First-principles data

Pb8InK3Rb2 (R-3m) by DFT (r2SCAN) -> 5p orbital population per In atom (occupied states) 2.0, centre of gravity of the occupied In 5p states with respect to the top of the valence band -3.38 eV, 6s orbital population per Pb atom (occupied states) 1.7, centre of gravity of the occupied Pb 6s states with respect to the top of the valence band -8.34 eV, 6p orbital population per Pb atom (occupied states) 2.6, centre of gravity of the occupied Pb 6p states with respect to the top of the valence band -2.00 eV
La2O2Se (P-3m1) by DFT (r2SCAN) -> 4p orbital population per Se atom (occupied states) 4.7, centre of gravity of the occupied Se 4p states with respect to the top of the valence band -1.14 eV
CmIr3P (I4mm) by DFT (r2SCAN) -> 3p orbital population per P atom (occupied states) 3.3, normalized first moment of the occupied P 3p projected density of states about EF -5.71 eV
Ni2MnV3P6O24 (P1) by r2SCAN+U -> 3d orbital population per Ni atom (occupied states) 8.2, centre of gravity of the occupied Ni 3d states with respect to the top of the valence band -4.53 eV, 3d orbital population per Mn atom (occupied states) 4.8, centre of gravity of the occupied Mn 3d states with respect to the top of the valence band -4.56 eV, 3d orbital population per V atom (occupied states) 3.0, centre of gravity of the occupied V 3d states with respect to the top of the valence band -3.84 eV
C24H23BrO3 (P1) by r2SCAN+rVV10 -> 4p orbital population per Br atom (occupied states) 5.1, centre of gravity of the occupied Br 4p states with respect to the top of the valence band -2.42 eV
NiLuBC (P4/nmm) by DFT (r2SCAN) -> 5d orbital population per Lu atom (occupied states) 2.0, 4f orbital population per Lu atom (occupied states) 14, normalized first moment of the occupied Lu 4f projected density of states about EF -4.00 eV, 3d orbital population per Ni atom (occupied states) 8.8, normalized first moment of the occupied Ni 3d projected density of states about EF -2.45 eV, 2p orbital population per B atom (occupied states) 2.6
GaMn4Cr (C2/m) by DFT (r2SCAN) -> 4p orbital population per Ga atom (occupied states) 3.0, normalized first moment of the occupied Ga 4p projected density of states about EF -3.57 eV
PdRhNiTa (Pmmm) by DFT (r2SCAN) -> 4d orbital population per Pd atom (occupied states) 9.2, normalized first moment of the occupied Pd 4d projected density of states about EF -4.48 eV
Fe3AgN (Pm-3m) by DFT (r2SCAN) -> 3d orbital population per Fe atom (occupied states) 6.6, normalized first moment of the occupied Fe 3d projected density of states about EF -2.97 eV, 4d orbital population per Ag atom (occupied states) 9.8, normalized first moment of the occupied Ag 4d projected density of states about EF -5.51 eV, 2p orbital population per N atom (occupied states) 4.4, normalized first moment of the occupied N 2p projected density of states about EF -6.55 eV
Hf3Se4 (C2/m) by DFT (r2SCAN) -> 5d orbital population per Hf atom (occupied states) 3.0, 4p orbital population per Se atom (occupied states) 4.5, normalized first moment of the occupied Se 4p projected density of states about EF -4.53 eV
NbUNa2O6 (P4mm) by r2SCAN+U -> 2p orbital population per O atom (occupied states) 4.8, centre of gravity of the occupied O 2p states with respect to the top of the valence band -3.05 eV
Ra2LuSbO6 (Fm-3m) by DFT (r2SCAN) -> 5p orbital population per Sb atom (occupied states) 1.1, centre of gravity of the occupied Sb 5p states with respect to the top of the valence band -4.06 eV, 2p orbital population per O atom (occupied states) 5.2, centre of gravity of the occupied O 2p states with respect to the top of the valence band -1.60 eV
Be8OsMo3 (P3m1) by DFT (r2SCAN) -> 4d orbital population per Mo atom (occupied states) 5.1, normalized first moment of the occupied Mo 4d projected density of states about EF -2.79 eV, 5d orbital population per Os atom (occupied states) 6.7, normalized first moment of the occupied Os 5d projected density of states about EF -3.61 eV
InNi6Ta (P4/mmm) by DFT (r2SCAN) -> 5d orbital population per Ta atom (occupied states) 4.1, normalized first moment of the occupied Ta 5d projected density of states about EF -3.63 eV, 3d orbital population per Ni atom (occupied states) 8.9, normalized first moment of the occupied Ni 3d projected density of states about EF -2.07 eV, 5s orbital population per In atom (occupied states) 1.3, normalized first moment of the occupied In 5s projected density of states about EF -6.83 eV
LiCrCl4 (Imma) by r2SCAN+U -> 3d orbital population per Cr atom (occupied states) 4.4, centre of gravity of the occupied Cr 3d states with respect to the top of the valence band -2.57 eV, 3p orbital population per Cl atom (occupied states) 5.5, centre of gravity of the occupied Cl 3p states with respect to the top of the valence band -2.30 eV
Y5Bi4S (I4/m) by r2SCAN+rVV10 -> 4d orbital population per Y atom (occupied states) 2.0, 6s orbital population per Bi atom (occupied states) 1.6, normalized first moment of the occupied Bi 6s projected density of states about EF -11.32 eV, 6p orbital population per Bi atom (occupied states) 3.9, normalized first moment of the occupied Bi 6p projected density of states about EF -2.78 eV, 3p orbital population per S atom (occupied states) 4.8